formula	symmetry	system	theory	result
NbZr2CN2	Immm	on the lattice of HfZr2CN2	DFT-PBEsol	near-Fermi-level density of states (DOS, window half-width ≈ 0.2 eV) 0.365 states/eV per atom
Au₂MnLa	P4/mmm	(001) plane strained biaxially by +1%	DFT-PBE	near-Fermi-level density of states (DOS, window half-width ≈ 0.2 eV) 0.677 states/eV per atom; mean Fermi speed 4.264 10⁵ m/s; near-EF spin polarization -28.09 %; highest spin magnetic moment among all atomic sites 3.959 μB
ordered Ta₀.₅Nb₀.₅Co₃	P-6m2	+1.5% axial strain in the [11-20] direction	rSCAN	near-Fermi-level density of states (DOS, window half-width ≈ 0.2 eV) 0.877 states/eV per atom
Au₂NdGe₂	I4/mmm	with the lattice vectors of NdAu₂Si₂	rSCAN	near-Fermi-level density of states (DOS, window half-width ≈ 0.2 eV) 0.758 states/eV per atom; near-EF spin polarization 64.99 %; highest spin magnetic moment among all atomic sites 2.880 μB
AlCuCoW	P4mm	-	DFT (LDA)	near-Fermi-level density of states (DOS, window half-width ≈ 0.2 eV) 0.585 states/eV per atom; mean Fermi speed 3.526 10⁵ m/s
SnCoPF	P4/mmm	-	DFT-PBE	near-Fermi-level density of states (DOS, window half-width ≈ 0.2 eV) 0.638 states/eV per atom; mean Fermi speed 3.859 10⁵ m/s; near-EF spin polarization -75.25 %; Voigt–Reuss–Hill shear modulus 28.77 GPa; Young's modulus (Voigt–Reuss–Hill average) 74.50 GPa; elastic stiffness c11 76.79 GPa
Co₄GePb	P-6m2	-	DFT (LDA)	near-Fermi-level density of states (DOS, window half-width ≈ 0.2 eV) 1.685 states/eV per atom; near-EF spin polarization -56.83 %; highest spin magnetic moment among all atomic sites 1.030 μB
LaKSi₄	Pmmm	-	DFT (LDA)	near-Fermi-level density of states (DOS, window half-width ≈ 0.2 eV) 0.335 states/eV per atom